Relaxed structures from a DFT study of these cases:
- GaCl3 adsorbed on a full inhibitor layer of aniline (bound by aniline → C6H6N* + ½ H2; 4.5 per nm²) on bare TiN(100)
- the reaction GaCl3 → GaCl2* + Cl* at a full inhibitor layer of aniline (bound by aniline → C6H6N* + ½ H2; 4.5 per nm²) on bare TiN(100)
- the reaction [C6H6N]* + GaCl3 → Cl* + [C6H6N]GaCl2 at a full inhibitor layer of aniline (bound by aniline → C6H6N* + ½ H2; 4.5 per nm²) on bare TiN(100)
- GaCl3 adsorbed on a full inhibitor layer of aniline (bound by aniline → C6H6N* + ½ H2; 4.5 per nm²), less one molecule per cell, on bare TiN(100)
- the reaction GaCl3 → GaCl2* + Cl* at a full inhibitor layer of aniline (bound by aniline → C6H6N* + ½ H2; 4.5 per nm²), less one molecule per cell, on bare TiN(100)

They can include metastable forms and reference structures, such as a clean host or a free molecule. Learned potentials proposed many of the starting structures, and made any amorphous part.

A slab (C48Cl3GaH48N88Ti80), relaxed in r2SCAN+rVV10 with the first 80 atoms held:
268
Lattice="13.3585 0 0 0 13.3585 0 0 0 27.5" pbc="T T F"
N 0 0 6
N 6.679 0 6
Ti 4.676 0.668 6
Ti 11.355 0.668 6
N 2.672 1.336 6
N 9.351 1.336 6
Ti 0.668 2.004 6
Ti 7.347 2.004 6
N 5.343 2.672 6
N 12.023 2.672 6
Ti 3.34 3.34 6
Ti 10.019 3.34 6
N 1.336 4.008 6
N 8.015 4.008 6
Ti 6.011 4.676 6
Ti 12.691 4.676 6
N 4.008 5.343 6
N 10.687 5.343 6
Ti 2.004 6.011 6
Ti 8.683 6.011 6
N 0 6.679 6
N 6.679 6.679 6
Ti 4.676 7.347 6
Ti 11.355 7.347 6
N 2.672 8.015 6
N 9.351 8.015 6
Ti 0.668 8.683 6
Ti 7.347 8.683 6
N 5.343 9.351 6
N 12.023 9.351 6
Ti 3.34 10.019 6
Ti 10.019 10.019 6
N 1.336 10.687 6
N 8.015 10.687 6
Ti 6.011 11.355 6
Ti 12.691 11.355 6
N 4.008 12.023 6
N 10.687 12.023 6
Ti 2.004 12.691 6
Ti 8.683 12.691 6
Ti 0 0 8.112
Ti 6.679 0 8.112
N 4.676 0.668 8.112
N 11.355 0.668 8.112
Ti 2.672 1.336 8.112
Ti 9.351 1.336 8.112
N 0.668 2.004 8.112
N 7.347 2.004 8.112
Ti 5.343 2.672 8.112
Ti 12.023 2.672 8.112
N 3.34 3.34 8.112
N 10.019 3.34 8.112
Ti 1.336 4.008 8.112
Ti 8.015 4.008 8.112
N 6.011 4.676 8.112
N 12.691 4.676 8.112
Ti 4.008 5.343 8.112
Ti 10.687 5.343 8.112
N 2.004 6.011 8.112
N 8.683 6.011 8.112
Ti 0 6.679 8.112
Ti 6.679 6.679 8.112
N 4.676 7.347 8.112
N 11.355 7.347 8.112
Ti 2.672 8.015 8.112
Ti 9.351 8.015 8.112
N 0.668 8.683 8.112
N 7.347 8.683 8.112
Ti 5.343 9.351 8.112
Ti 12.023 9.351 8.112
N 3.34 10.019 8.112
N 10.019 10.019 8.112
Ti 1.336 10.687 8.112
Ti 8.015 10.687 8.112
N 6.011 11.355 8.112
N 12.691 11.355 8.112
Ti 4.008 12.023 8.112
Ti 10.687 12.023 8.112
N 2.004 12.691 8.112
N 8.683 12.691 8.112
Ti 4.7 0.65 10.221
Ti 11.377 0.652 10.223
N 2.678 1.33 10.239
N 9.357 1.329 10.237
Ti 0.67 2.002 10.23
Ti 7.35 2.002 10.232
N 5.337 2.675 10.241
N 12.018 2.678 10.241
Ti 3.31 3.355 10.221
Ti 9.989 3.352 10.221
Ti 6.055 4.68 10.231
Ti 12.736 4.687 10.23
N 4.008 5.343 10.25
N 10.688 5.343 10.247
Ti 1.961 6.005 10.221
Ti 8.641 6.002 10.226
Ti 4.699 7.33 10.229
Ti 11.379 7.331 10.219
N 2.678 8.009 10.237
N 9.357 8.008 10.237
Ti 0.671 8.683 10.232
Ti 7.351 8.686 10.234
N 5.339 9.356 10.242
N 12.018 9.358 10.242
Ti 3.313 10.034 10.221
Ti 9.991 10.034 10.22
Ti 6.056 11.366 10.228
Ti 12.736 11.367 10.228
N 4.008 12.022 10.249
N 10.687 12.023 10.25
Ti 1.961 12.683 10.221
Ti 8.639 12.686 10.221
N 6.676 0.007 10.258
N 13.356 0.007 10.258
N 1.338 4.002 10.254
N 8.017 4.001 10.255
N 6.677 6.685 10.26
N 13.356 6.686 10.258
N 1.339 10.68 10.255
N 8.019 10.683 10.252
Ti 2.664 1.341 12.226
Ti 9.336 1.339 12.234
Ti 5.352 2.668 12.226
Ti 12.031 2.663 12.222
Ti 4 5.346 12.239
Ti 10.678 5.348 12.238
Ti 2.669 8.022 12.224
Ti 9.342 8.024 12.226
Ti 5.356 9.338 12.225
Ti 12.03 9.342 12.223
Ti 4 12.021 12.24
Ti 10.683 12.026 12.239
N 4.644 0.668 12.326
N 11.326 0.669 12.326
N 0.671 2.007 12.33
N 7.347 2.003 12.333
N 3.359 3.332 12.334
N 10.043 3.333 12.321
N 12.685 4.68 12.338
N 2.015 6.019 12.325
N 8.694 6.014 12.334
N 4.652 7.347 12.343
N 11.323 7.349 12.319
N 0.669 8.687 12.335
N 7.352 8.69 12.332
N 3.363 10.008 12.333
N 10.043 10.01 12.331
N 6.006 11.359 12.331
N 12.684 11.36 12.336
N 2.016 12.695 12.322
N 8.693 12.697 12.322
N 6.002 4.671 12.356
Ti 1.37 4.005 12.541
Ti 8.052 4.002 12.54
Ti 6.658 6.647 12.457
Ti 13.326 6.669 12.53
Ti 1.369 10.683 12.536
Ti 8.051 10.685 12.538
Ti 6.645 13.349 12.535
Ti 13.332 13.351 12.526
H 9.723 1.801 14.309
H 2.904 1.799 14.445
N 6.558 0.138 14.497
N 13.282 0.18 14.489
N 8.158 4.002 14.496
N 1.438 4.06 14.497
N 13.21 6.838 14.488
N 6.635 6.873 14.509
H 2.621 8.331 14.462
H 9.476 8.41 14.452
N 1.446 10.752 14.492
N 8.139 10.751 14.488
H 5.144 11.215 14.538
H 11.855 4.523 14.605
H 11.896 11.244 14.598
H 7.126 7.742 14.717
H 7.122 0.93 14.807
H 0.466 0.995 14.774
H 5.38 4.545 14.818
H 1.026 4.937 14.813
H 0.376 7.662 14.78
H 1.125 11.67 14.796
H 7.78 11.655 14.796
H 7.805 4.88 14.875
C 9.226 1.948 15.268
C 2.51 2.077 15.422
C 2.291 8.677 15.439
C 9.107 8.724 15.428
C 8.498 3.132 15.502
C 11.863 5.088 15.532
C 5.191 11.733 15.491
C 11.947 11.785 15.538
C 1.79 3.278 15.569
C 12.546 6.319 15.582
C 5.958 6.482 15.601
C 1.705 9.949 15.571
C 8.456 9.963 15.565
C 5.91 12.941 15.583
C 12.656 13.001 15.594
C 5.302 5.214 15.669
H 10.068 0.146 16.063
C 9.519 1.052 16.288
H 3.369 0.351 16.35
H 2.941 6.871 16.369
H 9.856 6.952 16.368
C 2.829 1.276 16.509
C 2.518 7.855 16.531
C 9.374 7.911 16.52
H 4.153 10.181 16.533
H 10.844 3.561 16.628
H 10.912 10.262 16.628
C 4.659 11.133 16.624
C 11.317 4.532 16.682
C 5.894 7.323 16.749
H 6.378 8.293 16.708
C 11.415 11.219 16.689
C 12.763 0.282 16.845
C 8.153 3.405 16.841
C 4.666 4.811 16.811
C 12.594 6.991 16.82
C 6.01 0.187 16.852
H 6.524 1.136 16.944
H 13.284 1.231 16.905
C 1.443 3.657 16.885
H 4.202 3.833 16.857
H 13.08 7.958 16.872
C 1.403 10.375 16.883
C 8.135 10.375 16.877
H 0.898 4.584 17.035
H 7.653 11.337 17.019
H 0.977 11.362 17.027
H 7.65 4.338 17.071
C 9.137 1.333 17.593
C 2.475 1.668 17.794
C 2.202 8.291 17.812
C 9.037 8.331 17.801
C 8.479 2.531 17.862
C 11.4 5.193 17.902
C 5.191 6.953 17.858
C 4.796 11.727 17.874
C 11.546 11.854 17.919
C 1.79 2.869 17.97
C 4.597 5.658 17.958
C 12.039 6.43 17.957
C 1.653 9.562 17.974
C 8.427 9.573 17.966
C 5.469 12.942 17.975
C 12.219 13.072 17.984
H 9.367 0.635 18.388
H 2.744 1.055 18.644
H 3.715 5.541 18.592
H 5.099 7.64 18.693
H 2.372 7.653 18.671
H 9.234 7.693 18.651
H 10.966 4.752 18.791
H 4.383 11.248 18.753
H 11.13 11.402 18.811
H 5.574 0.076 18.934
H 12.321 0.231 18.931
H 8.202 2.786 18.877
H 12.1 6.97 18.896
H 1.52 3.196 18.968
H 1.407 9.923 18.966
H 8.162 9.918 18.96
Cl 5.327 2.775 19.719
Ga 5.654 4.915 19.703
Cl 7.751 5.454 19.678
Cl 4.574 5.971 21.258

A slab (C48Cl3GaH48N88Ti80), relaxed in r2SCAN+rVV10 with the first 80 atoms held:
268
Lattice="13.3585 0 0 0 13.3585 0 0 0 27.5" pbc="T T F"
N 0 0 6
N 6.679 0 6
Ti 4.676 0.668 6
Ti 11.355 0.668 6
N 2.672 1.336 6
N 9.351 1.336 6
Ti 0.668 2.004 6
Ti 7.347 2.004 6
N 5.343 2.672 6
N 12.023 2.672 6
Ti 3.34 3.34 6
Ti 10.019 3.34 6
N 1.336 4.008 6
N 8.015 4.008 6
Ti 6.011 4.676 6
Ti 12.691 4.676 6
N 4.008 5.343 6
N 10.687 5.343 6
Ti 2.004 6.011 6
Ti 8.683 6.011 6
N 0 6.679 6
N 6.679 6.679 6
Ti 4.676 7.347 6
Ti 11.355 7.347 6
N 2.672 8.015 6
N 9.351 8.015 6
Ti 0.668 8.683 6
Ti 7.347 8.683 6
N 5.343 9.351 6
N 12.023 9.351 6
Ti 3.34 10.019 6
Ti 10.019 10.019 6
N 1.336 10.687 6
N 8.015 10.687 6
Ti 6.011 11.355 6
Ti 12.691 11.355 6
N 4.008 12.023 6
N 10.687 12.023 6
Ti 2.004 12.691 6
Ti 8.683 12.691 6
Ti 0 0 8.112
Ti 6.679 0 8.112
N 4.676 0.668 8.112
N 11.355 0.668 8.112
Ti 2.672 1.336 8.112
Ti 9.351 1.336 8.112
N 0.668 2.004 8.112
N 7.347 2.004 8.112
Ti 5.343 2.672 8.112
Ti 12.023 2.672 8.112
N 3.34 3.34 8.112
N 10.019 3.34 8.112
Ti 1.336 4.008 8.112
Ti 8.015 4.008 8.112
N 6.011 4.676 8.112
N 12.691 4.676 8.112
Ti 4.008 5.343 8.112
Ti 10.687 5.343 8.112
N 2.004 6.011 8.112
N 8.683 6.011 8.112
Ti 0 6.679 8.112
Ti 6.679 6.679 8.112
N 4.676 7.347 8.112
N 11.355 7.347 8.112
Ti 2.672 8.015 8.112
Ti 9.351 8.015 8.112
N 0.668 8.683 8.112
N 7.347 8.683 8.112
Ti 5.343 9.351 8.112
Ti 12.023 9.351 8.112
N 3.34 10.019 8.112
N 10.019 10.019 8.112
Ti 1.336 10.687 8.112
Ti 8.015 10.687 8.112
N 6.011 11.355 8.112
N 12.691 11.355 8.112
Ti 4.008 12.023 8.112
Ti 10.687 12.023 8.112
N 2.004 12.691 8.112
N 8.683 12.691 8.112
Ti 4.706 0.644 10.223
Ti 11.388 0.631 10.226
N 2.683 1.329 10.237
N 9.362 1.327 10.248
Ti 0.673 2.012 10.214
Ti 7.351 2.001 10.231
N 5.338 2.679 10.242
N 12.014 2.675 10.236
Ti 3.31 3.358 10.225
Ti 9.984 3.353 10.224
N 1.342 4.007 10.25
Ti 6.06 4.687 10.227
Ti 12.74 4.682 10.221
N 4.011 5.344 10.245
N 10.687 5.342 10.229
Ti 1.964 6.004 10.228
Ti 8.639 5.994 10.218
N 13.355 6.684 10.248
Ti 4.699 7.33 10.221
Ti 11.378 7.339 10.23
N 2.673 8.008 10.24
N 9.358 8.016 10.239
Ti 0.658 8.682 10.241
Ti 7.347 8.685 10.221
N 5.336 9.357 10.243
Ti 3.315 10.033 10.24
Ti 10.007 10.069 10.228
Ti 6.05 11.362 10.223
Ti 12.709 11.361 10.244
N 4.006 12.019 10.241
Ti 1.963 12.682 10.234
Ti 8.654 12.679 10.238
N 0.004 0.005 10.258
N 6.682 0.003 10.255
N 8.016 3.998 10.261
N 6.678 6.686 10.26
N 12.014 9.358 10.264
N 1.33 10.68 10.257
N 8.016 10.684 10.254
N 10.688 12.03 10.266
Ti 2.674 1.344 12.222
Ti 9.348 1.343 12.236
Ti 5.355 2.673 12.226
Ti 12.04 2.679 12.217
Ti 10.679 5.333 12.212
Ti 4.007 5.353 12.231
Ti 2.659 8.022 12.226
Ti 9.36 8.019 12.21
Ti 5.337 9.338 12.229
Ti 4.005 12.005 12.246
N 4.665 0.678 12.318
N 11.379 0.702 12.317
N 0.676 2.024 12.262
N 7.353 1.996 12.312
N 3.352 3.342 12.35
N 12.683 4.659 12.34
N 2.02 6.024 12.339
N 8.706 6.011 12.32
N 11.334 7.336 12.325
N 0.663 8.663 12.333
N 7.347 8.682 12.288
Ti 12.009 9.328 12.297
N 10.02 10.025 12.307
N 5.996 11.336 12.335
N 12.683 11.361 12.312
N 2.02 12.691 12.336
N 8.677 12.708 12.314
N 10.03 3.332 12.354
N 6.001 4.688 12.356
Ti 13.326 6.654 12.402
N 4.658 7.347 12.351
N 3.342 10.01 12.38
Ti 1.327 10.669 12.407
Ti 10.716 12.044 12.409
Ti 6.645 0.004 12.536
Ti 0.036 0.052 12.538
Ti 6.666 6.684 12.509
Ti 1.38 3.989 12.555
Ti 8.033 3.983 12.555
Ti 8.002 10.662 12.563
H 3.894 12.809 14.25
H 10.712 5.831 14.372
N 6.543 0.024 14.49
N 0.402 0.208 14.487
N 1.364 3.95 14.503
N 7.882 3.876 14.513
N 13.297 6.627 14.529
N 6.854 6.957 14.475
H 2.883 8.761 14.545
N 8.133 10.544 14.484
N 0.961 10.598 14.502
H 11.976 2.216 14.577
H 3.597 2.446 14.628
H 7.609 7.617 14.646
H 9.084 10.897 14.642
H 9.552 1.732 14.666
H 0.192 11.231 14.724
H 1.207 12.998 14.731
H 0.547 4.494 14.771
H 7.291 4.655 14.798
Cl 10.751 12.318 14.755
H 7.435 0.3 14.902
H 4.606 5.554 14.863
H 0.84 6.947 14.88
Cl 11.23 9.173 14.987
H 5.584 9.833 14.993
C 4.336 12.649 15.23
C 11.131 5.927 15.366
C 12.361 1.896 15.545
C 12.463 6.413 15.531
C 2.346 8.891 15.482
C 1.308 9.871 15.542
C 5.669 13.021 15.478
C 13.285 0.844 15.61
C 8.98 1.96 15.566
C 3.162 2.703 15.589
C 8.106 3.059 15.596
C 1.999 3.492 15.634
C 6.341 6.554 15.679
C 7.571 10.292 15.71
C 5.146 5.821 15.77
C 6.228 9.912 15.867
H 2.479 11.985 16.013
H 9.324 5.259 16.231
C 3.488 12.279 16.261
C 10.324 5.629 16.425
H 3.609 7.546 16.513
H 11.17 3.313 16.594
C 2.802 8.261 16.606
H 9.948 0.402 16.653
C 9.248 1.224 16.713
H 4.685 1.692 16.686
C 11.885 2.51 16.688
C 3.777 2.275 16.753
C 7.478 3.34 16.83
H 7.919 7.455 16.839
C 0.666 10.029 16.847
H 9.391 10.73 16.768
C 6.079 13.026 16.828
C 0.338 0.445 16.898
C 1.489 3.812 16.908
H 6.766 4.152 16.876
C 12.818 6.765 16.909
C 7.007 6.865 16.885
Ga 12.32 8.796 16.875
C 8.355 10.431 16.874
H 0.573 4.386 16.971
H 3.689 4.925 17.041
C 4.627 5.457 17.003
H 0.099 10.954 16.978
H 1.083 13.024 16.991
H 0.529 6.842 17.112
C 5.708 9.696 17.128
H 7.099 13.302 17.052
H 4.665 9.443 17.233
C 3.905 12.305 17.581
C 10.768 5.753 17.768
C 8.666 1.556 17.929
C 12.276 2.078 17.949
C 2.307 8.569 17.9
C 5.216 12.695 17.851
C 13.188 1.035 18.041
C 3.25 2.586 18.001
C 7.764 2.616 17.971
C 12.001 6.276 17.998
C 1.303 9.484 18.018
C 2.095 3.357 18.067
C 6.49 6.485 18.108
C 7.822 10.203 18.131
C 5.288 5.784 18.182
C 6.491 9.835 18.268
H 3.227 12.029 18.381
H 10.123 5.44 18.578
Cl 11.241 9.474 18.629
H 8.901 0.984 18.818
H 11.874 2.552 18.837
H 2.754 8.102 18.768
H 3.736 2.229 18.901
H 7.267 2.881 18.899
H 5.578 12.721 18.873
H 0.169 0.687 19.011
H 1.651 3.601 19.026
H 12.373 6.406 19.008
H 7.024 6.757 19.012
H 0.905 9.763 18.987
H 8.457 10.315 19.002
H 4.875 5.483 19.137
H 6.06 9.662 19.248

A slab (C48Cl3GaH48N88Ti80), relaxed in r2SCAN+rVV10 with the first 80 atoms held:
268
Lattice="13.3585 0 0 0 13.3585 0 0 0 27.5" pbc="T T F"
N 0 0 6
N 6.679 0 6
Ti 4.676 0.668 6
Ti 11.355 0.668 6
N 2.672 1.336 6
N 9.351 1.336 6
Ti 0.668 2.004 6
Ti 7.347 2.004 6
N 5.343 2.672 6
N 12.023 2.672 6
Ti 3.34 3.34 6
Ti 10.019 3.34 6
N 1.336 4.008 6
N 8.015 4.008 6
Ti 6.011 4.676 6
Ti 12.691 4.676 6
N 4.008 5.343 6
N 10.687 5.343 6
Ti 2.004 6.011 6
Ti 8.683 6.011 6
N 0 6.679 6
N 6.679 6.679 6
Ti 4.676 7.347 6
Ti 11.355 7.347 6
N 2.672 8.015 6
N 9.351 8.015 6
Ti 0.668 8.683 6
Ti 7.347 8.683 6
N 5.343 9.351 6
N 12.023 9.351 6
Ti 3.34 10.019 6
Ti 10.019 10.019 6
N 1.336 10.687 6
N 8.015 10.687 6
Ti 6.011 11.355 6
Ti 12.691 11.355 6
N 4.008 12.023 6
N 10.687 12.023 6
Ti 2.004 12.691 6
Ti 8.683 12.691 6
Ti 0 0 8.112
Ti 6.679 0 8.112
N 4.676 0.668 8.112
N 11.355 0.668 8.112
Ti 2.672 1.336 8.112
Ti 9.351 1.336 8.112
N 0.668 2.004 8.112
N 7.347 2.004 8.112
Ti 5.343 2.672 8.112
Ti 12.023 2.672 8.112
N 3.34 3.34 8.112
N 10.019 3.34 8.112
Ti 1.336 4.008 8.112
Ti 8.015 4.008 8.112
N 6.011 4.676 8.112
N 12.691 4.676 8.112
Ti 4.008 5.343 8.112
Ti 10.687 5.343 8.112
N 2.004 6.011 8.112
N 8.683 6.011 8.112
Ti 0 6.679 8.112
Ti 6.679 6.679 8.112
N 4.676 7.347 8.112
N 11.355 7.347 8.112
Ti 2.672 8.015 8.112
Ti 9.351 8.015 8.112
N 0.668 8.683 8.112
N 7.347 8.683 8.112
Ti 5.343 9.351 8.112
Ti 12.023 9.351 8.112
N 3.34 10.019 8.112
N 10.019 10.019 8.112
Ti 1.336 10.687 8.112
Ti 8.015 10.687 8.112
N 6.011 11.355 8.112
N 12.691 11.355 8.112
Ti 4.008 12.023 8.112
Ti 10.687 12.023 8.112
N 2.004 12.691 8.112
N 8.683 12.691 8.112
Ti 11.385 0.646 10.225
Ti 4.713 0.653 10.213
N 2.685 1.329 10.232
N 9.359 1.324 10.23
Ti 0.676 2.003 10.213
Ti 7.351 2.003 10.232
N 5.342 2.682 10.239
N 12.018 2.672 10.23
Ti 9.986 3.347 10.209
Ti 3.313 3.355 10.215
N 1.345 4.007 10.244
Ti 6.058 4.694 10.232
Ti 12.739 4.677 10.211
N 10.685 5.346 10.242
Ti 1.968 6.023 10.227
Ti 8.636 6.005 10.215
Ti 4.692 7.34 10.23
Ti 11.383 7.357 10.216
N 9.354 8.01 10.233
Ti 0.651 8.68 10.249
Ti 7.34 8.685 10.238
N 5.336 9.359 10.249
Ti 3.311 10.018 10.243
Ti 10.003 10.031 10.22
Ti 6.054 11.366 10.234
N 4.008 12.02 10.247
N 10.685 12.022 10.247
Ti 1.964 12.688 10.234
Ti 8.637 12.678 10.225
N -0.001 -0.001 10.268
N 6.68 0.004 10.266
N 8.017 4.002 10.253
N 4.008 5.347 10.251
N 6.673 6.689 10.263
N 13.351 6.679 10.254
N 2.67 8.014 10.257
N 12.017 9.359 10.259
N 1.336 10.682 10.272
N 8.017 10.679 10.26
Ti 12.722 11.346 10.251
Ti 2.675 1.331 12.216
Ti 9.354 1.343 12.214
Ti 5.354 2.672 12.22
Ti 12.034 2.663 12.208
Ti 10.663 5.331 12.217
Ti 4.001 5.355 12.236
Ti 9.353 8.021 12.216
Ti 5.338 9.348 12.242
Ti 4.01 12.028 12.225
Ti 10.69 12.023 12.234
N 4.656 0.672 12.318
N 11.334 0.667 12.34
N 0.685 2.013 12.276
N 7.357 2.015 12.317
N 3.369 3.331 12.324
N 10.048 3.322 12.306
N 12.683 4.646 12.305
N 2.007 6.01 12.316
N 8.695 6.016 12.318
N 11.312 7.341 12.287
N 4.644 7.351 12.329
Ti 2.658 8.025 12.298
N 0.642 8.675 12.297
N 7.344 8.686 12.338
N 3.354 10.024 12.345
N 10.022 10.012 12.293
N 8.695 12.689 12.327
N 6.008 4.681 12.362
Ti 12.03 9.35 12.393
Ti 1.35 10.722 12.413
N 6.007 11.367 12.389
N 12.693 11.384 12.381
N 2.025 12.698 12.364
Ti 13.345 0.015 12.481
Ti 1.397 3.982 12.507
Ti 8.065 4.003 12.526
Ti 13.286 6.587 12.506
Ti 6.65 6.661 12.551
Ti 8.047 10.676 12.561
Ti 6.656 13.339 12.564
H 1.286 8.19 14.221
H 9.45 1.589 14.385
N 13.001 6.475 14.434
H 9.048 8.106 14.374
N 6.654 0.334 14.503
N 0.063 0.553 14.491
H 7.055 1.271 14.533
H 3.094 1.813 14.493
N 1.517 4.007 14.456
N 8.296 4.051 14.481
N 6.611 6.849 14.52
N 8.228 10.682 14.524
H 0.545 1.444 14.57
H 11.859 3.997 14.595
H 0.975 4.819 14.744
H 13.076 7.457 14.714
H 7.03 7.748 14.749
N 1.757 10.701 14.702
H 5.343 4.504 14.768
H 7.984 4.959 14.821
Cl 12.035 9.368 14.759
H 2.34 11.537 14.791
C 2.14 8.295 14.868
H 7.963 11.598 14.883
H 11.995 11.738 15.004
C 2.525 9.593 15.195
H 2.309 6.203 15.288
C 9.231 1.98 15.374
C 9.096 8.556 15.362
H 5.807 11.3 15.416
C 2.818 2.216 15.467
C 8.69 3.268 15.535
C 11.993 4.52 15.537
C 2.657 7.195 15.545
C 2.058 3.395 15.558
C 12.535 5.814 15.554
C 8.659 9.878 15.556
C 12.941 0.199 15.69
C 5.601 4.979 15.71
C 6.261 6.218 15.696
C 6.3 0.004 15.796
C 12.316 12.281 15.888
C 3.537 9.761 16.135
H 9.927 6.765 16.185
C 5.886 12.076 16.17
H 9.918 0.174 16.284
Ga 0.642 11.052 16.348
C 9.58 7.772 16.393
H 3.834 10.76 16.406
H 3.794 0.625 16.498
C 9.525 1.168 16.456
H 6.672 1.99 16.526
C 3.241 1.546 16.6
C 3.565 7.38 16.567
H 0.232 1.974 16.732
H 11.247 2.894 16.685
C 11.648 3.893 16.722
C 6.387 0.983 16.802
C 13.072 1.03 16.83
C 1.82 3.912 16.849
C 12.66 6.451 16.801
H 13.057 7.454 16.825
C 4.024 8.665 16.83
H 4.777 3.406 16.886
C 8.538 3.725 16.861
C 5.29 4.355 16.905
C 6.579 6.802 16.939
C 8.69 10.354 16.884
H 8.169 4.73 17.023
H 1.252 4.829 16.951
H 7.058 7.773 16.955
H 3.91 6.539 17.149
H 8.355 11.366 17.083
C 11.697 11.971 17.143
H 11.17 11.03 17.228
C 5.647 11.785 17.508
H 4.753 8.813 17.618
Cl 2.03 12.234 17.578
C 9.624 8.272 17.688
C 9.318 1.623 17.753
Cl 0.302 9.442 17.77
H 5.374 10.779 17.795
C 2.951 2.043 17.868
C 8.836 2.915 17.94
C 9.157 9.563 17.922
C 12.55 0.657 18.041
C 2.257 3.24 17.979
C 11.809 4.523 17.95
C 12.307 5.82 17.978
C 6.128 0.686 18.124
C 5.622 4.936 18.126
C 6.269 6.168 18.131
C 11.852 12.803 18.217
H 10.01 7.663 18.495
C 5.766 12.754 18.495
H 9.526 0.978 18.595
H 3.268 1.494 18.745
H 12.682 1.325 18.886
H 6.212 1.473 18.867
H 8.684 3.301 18.942
H 11.53 4.009 18.863
H 12.435 6.349 18.917
H 9.174 9.971 18.927
H 2.036 3.658 18.955
H 5.366 4.437 19.053
H 6.529 6.649 19.068
H 11.452 12.533 19.186
H 5.569 12.506 19.53
